{"formula": "beta-gallium(III) oxide", "sg": "C2/m", "case": "substitutional sulfur impurity at the oxygen site, 3-fold Ga-coordinated O site, mean distance 1.91 Å, total magnetic moment 1 μB for q = +1 and 0 μB for q = 0", "xc": "HSE06 hybrid DFT", "remark": "one charge is never the lowest (negative U); the host also self-traps holes; such barriers missed their lab check, and real ones can be far lower", "classical barrier to hole trapping by the defect in charge state 0, from configuration-coordinate curves [eV]": 0.01, "nonradiative hole capture barrier in the Marcus approximation, charge state 0 before capture [eV]": 0.00}
{"formula": "diamond cubic Si", "sg": "Fd-3m", "case": "Ge on Si's site next to N on Si's site, net spin 1 μB at charge 0 and 0 μB at charge -1", "xc": "r2SCAN meta-GGA", "remark": "from an extrapolated curve; such barriers missed their lab check, and real ones can be far lower", "classical barrier to hole trapping by the defect in charge state -1, from configuration-coordinate curves [eV]": 0.12}